Computed values

CF$_{2}$ on amorphous Si$_{2}$N$_{2}$O with NH$_{2}$, OH and NH surface densities of 1.7, 3.4 and 3.4 nm⁻², coverage 0.85 × 10¹⁴ cm⁻², molecular state / rev-vdW-DF2//r2SCAN+rVV10 (remark: not checked against measurements; one small patch, and a learned potential made the glass; the surface is metastable, as it has a lower form; at best metastable, as a reacted form is lower in r2SCAN+rVV10) / ΔE$_{ads}$ (negative means binding) -0.81 eV
amorphous phase of InGaZnO$_{4}$ (3 K/ps quench), Ga atom (bonded to 4 O; 3.00 Å from the defect) at an O vacancy holding one H (charge +1; as H on metal; the missing O was bonded to 1 In, 1 Ga and 2 Zn; nearest metals Zn at 1.7 Å, Zn at 1.8 Å, Ga at 2.1 Å, In at 3.0 Å and Zn at 3.2 Å) / LAK on r2SCAN geometries (remark: such values missed their lab check; a learned potential made the glass; includes a lasting rearrangement of the glass) / ⁷¹Ga NMR quadrupolar coupling parameter C_Q 15.6 MHz
the gas-phase ligand exchange Ga(CH3)3 + SiH2Cl2 → GaH(CH3)2 + SiHCl2CH3 / transition-state theory with Eckart tunneling on ωB97M-V//ωB97X-D3(BJ) (remark: not checked against measurements) / base-10 logarithm of the high-pressure-limit probability of reaction per collision at 100 °C -18.4 / base-10 logarithm of the high-pressure-limit probability of reaction per collision at 200 °C -15.7 / base-10 logarithm of the high-pressure-limit probability of reaction per collision at 300 °C -14.0 / base-10 logarithm of the high-pressure-limit probability of reaction per collision at 400 °C -12.7
tantalum interstitial in amorphous Ti$_{42}$C$_{17}$N$_{41}$, inserted into the largest voids, then relaxed, average over sites / DFT-r2SCAN (remark: this method missed its lab check; a learned potential made the glass; some hops don't start from their lowest state; single hops understate the barrier to diffusion) / lowest barrier for a single hop 1.23 eV / solution energy at the transition state of the lowest-barrier hop (bulk Ta reference) 0.98 eV
reaction GeF(NH$_{2}$)$_{3}$⁺(g) → Ge(NH$_{2}$)$_{3}$(g) + F⁺(g) / ωB97M-V//ωB97X-D3(BJ) (remark: not checked against measurements) / D(0 K) 13.85 eV
the reaction BN* → B* + N* on Rh(211) / r2SCAN+rVV10//rev-vdW-DF2 (remark: the same calculation in rev-vdW-DF2 missed its lab check; the slab's lower magnetic state isn't used) / forward barrier E$_{a}$,fwd, referenced to the adsorbed reactant 1.22 eV
Cl_O in amorphous In-Ga-Zn-O (In:Ga:Zn = 2:1:2), site mean / DD-PBE0 (remark: a learned potential made the glass; not checked against measurements; some of its traps are shallow in r2SCAN, and may ionise in a larger cell) / transition level ε(1+/1−) measured down from the CBM -0.54 eV
aqueous cleavage of the Si-Ge bond of Si(OSiH3)(GeH3)2-GeH3 (a cluster model of SiGe under its native oxide) by water, +3 explicit H2O, pure H2O, direct, no adduct / r2SCAN-D4/SMD//B3LYP-D4 (remark: this method missed its lab check; the change with temperature is unreliable; ωB97M-V's barriers for Ge and SiGe are far above those from measured etch rates) / decadic logarithm of the Eyring–Polanyi rate per bond in s⁻¹ at 80 °C in neat water -0.1 / decadic logarithm of the Eyring–Polanyi rate per bond in s⁻¹ at 160 °C in neat water 0.8
OH/Ni(111), clean surface, coverage 1.20 × 10¹⁴ cm⁻², molecular state / vdW-DF2 (remark: the same calculation in r2SCAN+rVV10 missed its lab check) / ΔE$_{ads}$ (negative means binding) -3.09 eV
baddeleyite-type HfO$_{2}$, point defect W$_{Hf}$, charge -2, spin 1, about C1 symmetry, nucleus: Hf with 7 O at 2.04 to 2.32 Å, 2.87 Å from the atom with the most spin / DFT-HSE06 (remark: this charge is never the stable one) / net spin within the atom's Voronoi cell -0.069 electrons / atomic s spin population ρ$_{s}$ (PAW sphere) -0.001 electrons / atomic p spin population ρ$_{p}$ (PAW sphere) -0.001 electrons / atomic d spin population ρ$_{d}$ (PAW sphere) -0.055 electrons
gaseous ZnHBr⁺, doublet, cation of: bromohydridozinc / ωB97X-D3(BJ) / Zn Hirshfeld charge 0.63 e / H Hirshfeld charge -0.04 e / Br Hirshfeld charge 0.41 e / Hirshfeld spin on Zn 0.03 / Hirshfeld spin on H 0.00 / Hirshfeld spin on Br 0.98
Ge [#194], 1/3[2-1-10](0001) slip, slip between the widely spaced atomic planes (shuffle) / DFT-r2SCAN (remark: not checked against measurements) / unstable stacking fault energy γ$_{usf}$ with relaxation only normal to the slip plane 1497 mJ/m² / fractional slip displacement at the energy maximum, relaxed only along the plane normal 0.5 / ideal shear strength (atoms relaxed only normal to the slip plane) 13.16 GPa
wurtzite ZnO doped with 16.7% Mg on the cation sites, (0001) film, ε$_{xx}$ = ε$_{yy}$ = 0%, single SQS cell (Zn$_{40}$Mg$_{8}$O$_{48}$) / r2SCAN+rVV10 (remark: not checked against measurements) / cell parameter a 3.232 Å / lattice constant c 5.180 Å
Ru [#194], Cu impurity on the (0001) surface, non-reconstructed (01-19) stepped surface, terraces of average width 10.5 Å bounded alternately by A and B steps, for the densely packed B step with triangular microfacets, Cu line density 1/(8.1 Å) along the step / RPBE on rescaled PBEsol geometries (remark: not checked against measurements) / step binding energy (most stable step site vs. most stable terrace site, positive if the step is favored) 0.17 eV / step energy change Δβ per unit length (Cu moved from terrace to step) -21 meV/Å / log10 enrichment factor of the preferred step site over the preferred terrace site from dilute-limit Boltzmann statistics at 25 °C 2.9 / log10 enrichment factor of the preferred step site over the preferred terrace site from dilute-limit Boltzmann statistics at 200 °C 1.8 / log10 enrichment factor of the preferred step site over the preferred terrace site from dilute-limit Boltzmann statistics at 400 °C 1.3
cyclo-CH(SiH$_{3}$)CHCHCHCH_ads at the Co/Si-terminated CoSi$_{2}$(110) surface / rev-vdW-DF2 (remark: this method missed its lab check) / binding energy to the surface (negative if bound) -1.42 eV / formation energy relative to SiH$_{4}$(g), CH$_{4}$(g) and H$_{2}$(g) 4.57 eV
Al$_{3}$Hf$_{4}$ [#191] / optB88-vdW//rev-vdW-DF2 / formation enthalpy -0.39 eV atom⁻¹
the gas-phase dissociation MoCp(OH)2⁺ → MoCp(OH) + OH⁺ / ωB97M-V//ωB97X-D3(BJ) (remark: not checked against measurements; a ground state's spin is unsure) / D(0 K) 10.51 eV
AlH$_{2}$Cl(ads) → AlH$_{2}$(ads) + Cl(ads) on the W(110) surface / rev-vdW-DF2 (remark: the barrier may be far too high, as the path may not begin at the reactant's lowest pose) / d(Al–Cl) at the transition state for the bond being cleaved 3.02 Å / transition-state imaginary-mode wavenumber with immobile slab atoms, sign dropped 128 cm⁻¹ / transition-state net Bader charge of the adsorbate -0.51 e / zero-point energy correction to the forward activation energy -0.04 eV
the (11-24) twin boundary in WC-type MoP / LAK + Landauer transport (remark: the same calculation in r2SCAN missed its lab check on pure metals' clean boundaries) / resistance-area product 1.50 fΩ m² / average reflection probability R 51.6 % / ballistic Landauer conductance per unit area 0.3445 ×10¹⁵ S/m²
aqueous-phase oxidation of SiH$_{2}$(GeH$_{3}$)-GeH$_{3}$ (a cluster representing SiGe) at the Si-Ge bond by the ClO⁻ ion, stepwise oxidative pathway, 1 M etchant, 3 added explicit waters / ωB97M-V/SMD//B3LYP-D4 (remark: this method missed its lab check; the change with temperature is unreliable; ωB97M-V's barriers for Ge and SiGe are far above those from measured etch rates) / ΔG‡ at 80 °C (maximum rise in G from the reactants or any prior minimum) 70.2 kJ/mol / base-10 logarithm of the per-bond Eyring rate in s⁻¹ at 80 °C and an etchant concentration of 1 mol L⁻¹ 2.5
P42/nmc tetragonal Hf$_{0.5}$Zr$_{0.5}$O$_{2}$ containing 6.25% silicon on the metal sites, +3% biaxial strain relative to the polar phase's (111) plane, lowest-energy orientation for this phase, one Hf$_{15}$Zr$_{15}$Si$_{2}$O$_{64}$ SQS cell / DFT (LDA) (remark: the same calculation in r2SCAN+rVV10 missed its lab check; the tetragonal cell is distorted, and is tetragonal only on average) / total energy referenced to the monoclinic film -17.5 meV per formula unit
wurtzite ZnO [#186], point defect Pd$_{Zn}$, N↑ − N↓ equivalent to 2 μB at q = +2 and 3 μB at q = +1 / HISS (remark: a lower electronic state was found; such values missed their lab check) / vertical optical emission energy, conduction band to defect, charge +2 before capture 1.40 eV / vertical photoionization energy for hole emission from charge state +2 2.06 eV
SiClI$_{3}$ adsorbate on Mo$_{5}$Si$_{3}$(110), Si-terminated / rev-vdW-DF2 (remark: some starts fell apart, so it may be short-lived) / ΔE$_{ZPE}$,ads 0 eV / net Bader charge of the adsorbate -0.57 e / adsorption-induced work function shift Δφ for a surface area of 1.01 nm² per adsorbate -0.13 eV / highest harmonic wavenumber of the adsorbate 442 cm⁻¹
amorphous silicon oxycarbide with 9% C and no H (modelled as Si42C10O64), reaction Si-O + NH3 → Si-NH2 + H-O of one molecule with one Si-O bond, at one 1.61 Å bond picked as typical, with the attacked Si bonded to 4 O, and the leaving O to 2 Si at an angle of 129° to the bond / PBE0-D3(BJ) on r2SCAN+rVV10 geometries (remark: the same calculation in r2SCAN+rVV10 missed its lab check on reaction energies; the glass is a bond-switching model; the attacked bond doesn't fully break) / energy of reaction from the separated gas molecule and glass, negative when energetically favored 0.80 eV